DFT results

| Formula | Symmetry | Case | Functional | Remark | DOS near EF (about ±0.4 eV) [states/eV per atom] |
|---|---|---|---|---|---|
| Ag5Al6 | C2/m | Cd substituting for Al (next to 2 Ag and 10 Al), 1 in 18 | r²SCAN | - | 0.289 |
| SnHf2MoS8 | C2/m | neutral vacant hafnium site, 24-site supercell | HSE06 | - | 0.081 |
| Cs4CaF5 | I4/m | neutral Ca interstitial, 30-atom cell | LDA | - | 0.207 |
| Mo2NiAl5 | P4/mmm | neutral nickel-on-aluminum antisite (next to 8 Al and 4 Mo), 32-site supercell | HSE12 | - | 0.362 |
| PtPdSi | Pm | - | r²SCAN | - | 0.205 |
| MoCu5 | P4/mmm | copper-site gold (site 2 of 3), 1 out of 45 | SG4 | doubtful | 0.478 |
| Mo3ReS4Se4 | P3m1 | selenium-site tellurium (site 3 of 4), 1 out of 12 | r2SCAN+D3(BJ) | - | 0.352 |
| Mg2NbIn | P4/mmm | indium-site cadmium, 1 out of 8 | r²SCAN | - | 0.377 |
| TiAu4 | I4/m | Al substituting for Au, 25% Al | LDA | doubtful: the average over energy may be far from the value at the Fermi level itself, and can even change the other way | 0.645 |
| Mg5Zr4 | I4/mmm | - | r2SCAN+rVV10 | - | 0.739 |
| PtPdAgGa | P4mm | - | LDA | - | 0.258 |
| NbRu2Pt | P4/mmm | niobium-site tantalum, 1 out of 8 | r²SCAN | - | 0.724 |
| bcc titanium | - | - | r²SCAN | - | 2.179 |
| ThSiSe | I4/mmm | - | r²SCAN | doubtful | 0.159 |
| Mg6In2Ga | Immm | - | LDA | - | 0.355 |
| HfZrCN | I-4m2 | - | HSE06 | - | 0.199 |